First-principles data

Q: What does PBE+D4 give for the (100) surface of beta-Ga2O3 in C2/m (11.9 Å film)?
A: The ionization energy is 7.0 eV.

Q: What does DFT (PBE) give for the (110) surface of TiNbRu2 in P4/mmm (6.5 Å film)?
A: The work function is 4.2 eV.

Q: What does DFT (PBEsol) give for Mo3S4SeTe in Cm?
A: The electron effective mass is 0.64 electron masses.

Q: What does PET-MAD-S 1.6 (machine-learned potential) give for Zn6As3BrCl2 in P31m?
A: The formation energy is -0.5 eV per atom.